r²SCAN gives the asymmetric 48.2° grain boundary (5 -7 1)/(-1 -1 1) (Σ15) in CsCl-type IrAl (remark: not checked against measurements) a grain boundary energy of 1.59 J/m².

r²SCAN predicts that the Σ21 (541)[-111] symmetric tilt grain boundary in fcc Ir (remark: this method missed its lab check) has a grain boundary energy of 1.904 J/m² and an excess volume per area of 0.36 Å.

RPBE predicts that the Σ61 (954)[-111] symmetric tilt grain boundary in fcc Cu (remark: the same calculation in r2SCAN missed its lab check; a lower structure may exist) has a grain boundary energy of 0.716 J/m².